When Mg₃Sc₃Zn₂Al (No. 189) (lattice parameters set to Mg₃Y₃Zn₂Al values) is calculated with AM05 (remark: doubtful: it relaxed to a cell whose proportions differ from the given one's by over 8%), the mean density of states in a window of roughly ±0.2 eV centred on EF is 0.780 states/eV per atom. When TiZn (No. 123) is calculated with OFR2, the mean density of states in a window of roughly ±0.2 eV centred on EF is 1.027 states/eV per atom and the mean carrier speed at the Fermi energy is 3.093 10⁵ m/s. When Y₃PdZn₂ (No. 123) is calculated with DFT (PBEsol), the mean density of states in a window of roughly ±0.2 eV centred on EF is 0.690 states/eV per atom, the G_VRH is 37.48 GPa, the Young's modulus E in the Hill approximation is 96.63 GPa, the elastic constant C11 is 120.0 GPa, the elastic constant C12 is 57.64 GPa and the elastic constant C13 is 56.11 GPa. We ran HSE06 hybrid DFT on TiCoMo (Imma) and found that its mean density of states in a window of roughly ±0.2 eV centred on EF is 0.687 states/eV per atom. We ran DFT (PBEsol) on Ti₄PAsBiSb (No. 10) ((001) plane strained biaxially by +3%, remaining dimensions unchanged) and found that its mean density of states in a window of roughly ±0.2 eV centred on EF is 0.660 states/eV per atom, its E(ε) − E(0) is 23.42 meV per atom and its mean in-plane stress (negative in compression) is 6.301 GPa. We ran rev-vdW-DF2 on L12 Pt₃In (No. 221) and found that its mean density of states in a window of roughly ±0.2 eV centred on EF is 0.785 states/eV per atom and its mean carrier speed at the Fermi energy is 3.870 10⁵ m/s. We ran SG4 on ZrNiCuSi₂ (No. 119) and found that its mean density of states in a window of roughly ±0.2 eV centred on EF is 0.278 states/eV per atom. When BaAl3Si (I4mm) (on the lattice of BaGa3Si) is calculated with DFT (PBEsol), the mean density of states in a window of roughly ±0.2 eV centred on EF is 0.277 states/eV per atom, the free-carrier plasma energy averaged over all directions is 4.423 eV, the ab-plane unscreened plasma frequency is 5.099 eV, the unscreened plasma frequency along c is 2.589 eV, the product of resistivity and electron mean free path, averaged over directions is 20.54 10⁻¹⁶ Ω m² and the ρλ figure of merit for basal-plane transport is 16.10 10⁻¹⁶ Ω m². We ran HSE06 hybrid DFT on SrMg2PtGa (I4mm) and found that its mean density of states in a window of roughly ±0.2 eV centred on EF is 0.466 states/eV per atom. When Ba₂RuSnO₆ (No. 123) is calculated with TASK, the mean density of states in a window of roughly ±0.2 eV centred on EF is 0.178 states/eV per atom. We ran DFT-LDA on Sc2InTe (R3m) (on the lattice of Sc2InSe) and found that its mean density of states in a window of roughly ±0.2 eV centred on EF is 0.721 states/eV per atom. When LaPtP (P-6m2) is calculated with DFT (PBEsol), the mean density of states in a window of roughly ±0.2 eV centred on EF is 0.418 states/eV per atom, the mean carrier speed at the Fermi energy is 3.303 10⁵ m/s, the G_VRH is 48.53 GPa, the Young's modulus E in the Hill approximation is 129.0 GPa, the elastic constant C11 is 220.2 GPa and the elastic constant C12 is 133.9 GPa. When MgCo (No. 123) is calculated with r2SCAN meta-GGA, the mean density of states in a window of roughly ±0.2 eV centred on EF is 0.358 states/eV per atom, the mean carrier speed at the Fermi energy is 5.439 10⁵ m/s, the spin polarization P close to the Fermi level is -2.80 % and the largest local magnetic moment (spin contribution) is 1.464 μ_B. We ran r²SCAN+SOC on SrAuSb (P-6m2) (+0.8% uniaxial strain along [11-20]) and found that its mean density of states in a window of roughly ±0.2 eV centred on EF is 0.110 states/eV per atom. When KO₈ (No. 22) is calculated with DFT (PBEsol), the mean density of states in a window of roughly ±0.2 eV centred on EF is 0.409 states/eV per atom. When La₂ZrTaGe₂ (No. 71) (lattice parameters set to La₂HfZrGe₂ values) is calculated with DFT (PBEsol), the mean density of states in a window of roughly ±0.2 eV centred on EF is 1.268 states/eV per atom. We ran r2SCAN meta-GGA on Y₄RuCu₃ (No. 123) and found that its mean density of states in a window of roughly ±0.2 eV centred on EF is 0.631 states/eV per atom. We ran M06-SX on CaAuGe (No. 187) and found that its mean density of states in a window of roughly ±0.2 eV centred on EF is 0.181 states/eV per atom and its mean carrier speed at the Fermi energy is 11.29 10⁵ m/s. We ran HSE06 hybrid DFT on Fe₃Rh (No. 221) (remark: not the ground state) and found that its mean density of states in a window of roughly ±0.2 eV centred on EF is 0.521 states/eV per atom, its spin polarization P close to the Fermi level is -74.78 %, its elastic constant C11 is -69.28 GPa, its elastic constant C12 is 303.8 GPa, its elastic constant C44 is -130.6 GPa and its largest local magnetic moment (spin contribution) is 3.397 μ_B. We ran HSE06 hybrid DFT on Pt₃Ni₂ (No. 12) and found that its mean density of states in a window of roughly ±0.2 eV centred on EF is 0.376 states/eV per atom, its spin polarization P close to the Fermi level is -24.32 % and its largest local magnetic moment (spin contribution) is 1.358 μ_B. When RuCu₃ (No. 47) (lattice parameters set to RuIr₃ values) is calculated with HISS, the mean density of states in a window of roughly ±0.2 eV centred on EF is 0.464 states/eV per atom and the mean carrier speed at the Fermi energy is 5.272 10⁵ m/s. We ran DFT-LDA on TaAuPtPd (No. 119) and found that its mean density of states in a window of roughly ±0.2 eV centred on EF is 0.716 states/eV per atom and its mean carrier speed at the Fermi energy is 2.991 10⁵ m/s. We ran r2SCAN meta-GGA on Mg₄Rh₂SnGe (No. 187) and found that its mean density of states in a window of roughly ±0.2 eV centred on EF is 0.331 states/eV per atom. When SrRh₂Zn (No. 166) is calculated with HSE03+SOC, the mean density of states in a window of roughly ±0.2 eV centred on EF is 0.454 states/eV per atom and the mean carrier speed at the Fermi energy is 3.947 10⁵ m/s.